Calculated properties

Within EV93, MnAl2Ge (P6_3/mmc, No. 194) is found to have a density of states within about 0.4 eV of the Fermi level of 0.555 states/eV per atom.
Within r²SCAN, Mn2CoGa (F-43m, No. 216) (remark: doubtful: the run may have ended in a false, metastable or unconverged electronic or spin state) is found to have a density of states within about 0.4 eV of the Fermi level of 0.419 states/eV per atom, a spin polarisation near the Fermi level of 4.31 % and a largest spin moment on one atom of 3.636 μB.
Ba2Mg4CoPt (C2/m) (2 + 2 superlattice) was studied in r²SCAN, where its calculated band gap equals 0.0 eV.
PtMg3 (Pm-3m, No. 221) was studied in HSE06, where its calculated band gap equals 0.0 eV.
V3Cr3Sn2 (R32, No. 155) (SL with (m, n) = (1, 1)) was studied in r²SCAN, where its volume equals 14 Å³/atom.
Within HSE06, B2AsP (P-4m2, No. 115) (SL with (m, n) = (3, 3)) is found to have a median energy of the optical transitions of 6.996 eV.
Hf2Zr2CuZnGa2 (R3m) (4 + 4 superlattice) was studied in r²SCAN, where its formation energy equals -0.3 eV/atom.
Experimentally, MoC (phase not stated) has a formation enthalpy of -28.5 kJ/mol (298.15 K). gamma'-MoC (P63/mmc) was studied in LDA (remark: doubtful: it includes the strain energy of another functional's geometry), where its formation energy equals -0.1 eV/atom.
Experiment gives Cu3Sn (ε) a formation enthalpy of -33 kJ/mol, or -0.085 eV/atom (298 K). Within PET-OMat-S (machine-learned potential), Cu3Sn (P6_3/mmc, No. 194) is found to have a formation energy of 0.0 eV/atom.
In the lab, CaTiO3 (perovskite) shows a band gap of 3.5 eV (approximate value). cubic CaTiO3 was studied in revTPSS, where its calculated band gap equals 2.0 eV.
W2HfVS8 (Pmm2, No. 25) (SL with (m, n) = (1, 1)) was studied in r2SCAN+rVV10 (remark: doubtful: it includes the strain energy of another functional's geometry), where its formation energy equals -1.1 eV/atom.
Experimentally, ZrGe (Pnma) has a band gap of 0 eV (metallic, no gap). Within optB88-vdW, FeB-type ZrGe is found to have a calculated band gap of 0.0 eV.
In2SeSH2 (Pm, No. 6) (SL with (m, n) = (2, 2)) was studied in PET-OMAD-S+D3(BJ) (machine-learned potential) (remark: doubtful: it relaxed to a cell whose proportions differ from the given one's by over 8%), where its volume equals 21 Å³/atom.
Pd2B (Pnnm, No. 58) was studied in r²SCAN, where its bulk modulus equals 186 GPa.
Within r²SCAN, TiRh2Si (I4/mmm, No. 139) is found to have a formation energy of -0.9 eV/atom.
Mg3ZnSe2S2 (Pm, No. 6) (SL with (m, n) = (2, 2)) was studied in PET-MAD-S 1.6 (machine-learned potential), where its formation energy equals -1.4 eV/atom.